GW (G0W0 from PBE) gives titanium orthosilicate in No. 65 a computed smallest direct gap of 2.796 eV.
DFT (PBE) gives Cr3Se4 in No. 12 (in the Ni3Se4 lattice) a density of states within about 0.2 eV of the Fermi level of 0.413 states/eV per atom, a spin polarisation near the Fermi level of 69.87 % and a largest spin moment on one atom of 3.227 μB.
DFT (PBEsol) gives NiFe in No. 15 a density of states within about 0.4 eV of the Fermi level of 1.062 states/eV per atom, a spin polarisation near the Fermi level of -39.73 %, a largest spin moment on one atom of 2.528 μB and an energy relative to the Pmmn order of 2.675 meV/atom. In the lab, Fe0.5Ni0.5 (alloy, Fm-3m) shows an ordered moment of 2.6 μB (for Fe, neutron diffraction and magnetometry).
DFT (PBE) gives Li4H3O3Cl in No. 11 a density of 1.509 g/cm³, a mean distance to the nearest neighbour of 1.460 Å, a lattice constant a of 5.410 Å, a lattice constant b of 7.433 Å, a lattice constant c of 6.273 Å and a β of the conventional cell of 94.52 °.